Simulation summary

Task: estimate the DFT-r2SCAN result for tetragonal MgTi4N5 in I4/m, tetragonal.
Answer: compression modulus 272 GPa

Q: What does DFT-r2SCAN give for orthorhombic LuAlB4 in Cmmm, orthorhombic?
A: The compression modulus is 188 GPa.

Q: What does DFT-r2SCAN give for Y2Ir3Ge5 in Ibam?
A: The shear modulus G is 57 GPa and the Young's modulus is 152 GPa.

Q: What does the study of adsorption in HSE06 (starting from r²SCAN's structures) give for the (001) surface of Li2CaSn4 in I4/mmm?
A: The ΔE_ads(OH) at the HSE06 level is -1.25 eV, the O adsorption energy (HSE06) is -0.18 eV and the HSE06 adsorption energy difference E_ads(O) − E_ads(OH) is 1.07 eV.